{"formula": "N on O's site in amorphous Ga-Zn oxide (Ga:Zn = 1:1)", "case": "Fermi level at the conduction band minimum, against ½N2 and ½O2", "xc": "HSE06", "remark": "a learned potential made the glass; not checked against measurements, and a related check on crystals missed; a single hole may be bound too weakly", "standard deviation of the site-dependent formation energy for the charge state q = 0 [eV]": 0.18}